First-principles data

## monoclinic ordered Hf<sub>0.5</sub>Zr<sub>0.5</sub>O<sub>2</sub> in No. 7, Cu<sub>Hf</sub> defect, polar orthorhombic phase, Hf and Zr in alternate (001) planes, charge +2, spin 3/2, about C1 symmetry, nucleus: Cu with 4 O at 1.80 to 1.87 Å, part of the defect, 2.78 Å from the atom with the most spin
DFT-HSE06 results
remark: transition-metal guests' couplings missed their lab check; a lower, rearranged state exists
smallest-magnitude principal value of the ⁶³Cu hyperfine tensor: -2.74 MHz
principal value of A(⁶³Cu) with the second-largest magnitude: -6.02 MHz
⁶³Cu hyperfine A-tensor eigenvalue with the largest absolute value: -6.90 MHz
core-electron part A<sub>1c</sub> of the ⁶³Cu contact hyperfine coupling: -0.20 MHz

## monoclinic ZrO<sub>2</sub> in No. 14, Cu<sub>Zr</sub> defect, charge +2, spin 3/2, about C1 symmetry, nucleus: Cu with 4 O at 1.80 to 1.84 Å, part of the defect, 1.84 Å from the atom with the most spin
DFT-HSE06 results
remark: transition-metal guests' couplings missed their lab check; a lower, rearranged state exists; the ground state is unsure
smallest-magnitude principal value of the ⁶³Cu hyperfine tensor: -21.0 MHz
principal value of A(⁶³Cu) with the second-largest magnitude: -34.5 MHz
⁶³Cu hyperfine A-tensor eigenvalue with the largest absolute value: -43.0 MHz
core-electron part A<sub>1c</sub> of the ⁶³Cu contact hyperfine coupling: -1.24 MHz

## α-quartz SiO2 in P3221, C on O's site next to interstitial Cu, charge +1, spin 1, about C1 symmetry, nucleus: Cu with 1 C at 1.90 Å and 3 O at 2.05 to 2.11 Å, part of the defect, 1.9 Å from the atom with the most spin
DFT-HSE06 results
remark: transition-metal guests' couplings missed their lab check; the ground state is unsure; much of the isotropic part may be the PAW potential's error; the orbital term is left out, and may be large
smallest-magnitude principal value of the ⁶³Cu hyperfine tensor: 77.3 MHz
principal value of A(⁶³Cu) with the second-largest magnitude: 193 MHz
⁶³Cu hyperfine A-tensor eigenvalue with the largest absolute value: 406 MHz
core-electron part A<sub>1c</sub> of the ⁶³Cu contact hyperfine coupling: -59.2 MHz

## sinoite (Si<sub>2</sub>N<sub>2</sub>O), Cu<sub>Si</sub> defect, charge -1, spin 1, about C1 symmetry, nucleus: Cu with 1 O at 1.82 Å and 3 N at 1.87 to 1.91 Å, part of the defect and with the most spin
DFT-HSE06 results
remark: transition-metal guests' couplings missed their lab check; much of the isotropic part may be the PAW potential's error; the orbital term is left out, and may be large
smallest-magnitude principal value of the ⁶³Cu hyperfine tensor: -149 MHz
principal value of A(⁶³Cu) with the second-largest magnitude: -199 MHz
⁶³Cu hyperfine A-tensor eigenvalue with the largest absolute value: -286 MHz
core-electron part A<sub>1c</sub> of the ⁶³Cu contact hyperfine coupling: -141 MHz